First-principles data

BaBe3O4 (P-62c) / HSE06 hybrid DFT / theoretical minimum vertical band gap: 5.873 eV
PtPdSi (F-43m), +3% biaxial strain in the (001) plane / DFT (PBE) / mean atomic volume: 16.2 A^3/atom
rhombohedral ordered BaS0.5Te0.5 (#166), +0.75% biaxial strain in the (0001) plane / PET-OMAD-S+D3(BJ) (machine-learned potential) / mean atomic volume: 35.3 A^3/atom
monoclinic ScGa2AlO6 (#8), +3% biaxial strain in the (001) plane / MACE-MPA-0 (machine-learned potential) / mean atomic volume: 11.6 A^3/atom
VFe2Co (P4/mmm), +1.5% uniaxial strain along [100] / DFT (PBEsol) (remark: doubtful) / magnetic moment per atom: 1.09 μ_B/atom
orthorhombic AgCu3In2 (#38), +1.2% biaxial strain in the (001) plane / DFT (PBEsol) / mean atomic volume: 15.8 A^3/atom
trigonal GdLuO3 (#156) / HSE06 hybrid DFT / maximum atom-resolved spin moment: 6.844 μB
tetragonal BaSrCa2Ti4O12 (#139), +1% biaxial strain in the (001) plane / DFT (PBE) / ε_zz (z normal to the (001) plane): -0.607 %
orthorhombic TiV (#59), on the lattice of TiTa / DFT (PBEsol) / density of states within about 0.2 eV of the Fermi energy: 1.607 states/eV per atom
monoclinic NaLiMo2O4 (#12), -1.6% biaxial strain in the (100) plane / DFT (PBEsol) / mean atomic volume: 9.6 A^3/atom
tetragonal LaBiAl2O6 (#121), -1% uniaxial strain along [001] / DFT (PBEsol) / theoretical minimum vertical band gap: 2.568 eV
cubic Ti3Ag (#221) / DFT (PBEsol) (remark: doubtful: differences from other cells or methods may come from unequal k-meshes, smearings or other settings) / magnetic moment per atom: 0.00 μ_B/atom
orthorhombic Cu3NbS2O2 (#35) / DFT (PBEsol) / electron band mass: 0.43 mₑ
PbSrTi2O6 (Fm-3m), -1% uniaxial strain along [001] / r2SCAN meta-GGA / strain energy E_s: 1.137 meV atom⁻¹ / axial stress under uniaxial loading (tensile positive): -2.842 GPa
tetragonal Co4V4Si7 (#139) / DFT (PBE) / a: 12.20 Å / unit cell dimension c: 4.871 Å
Ti2NbVS8 (Pmmm) / AM05 / magnetic moment per atom: 0.00 μ_B/atom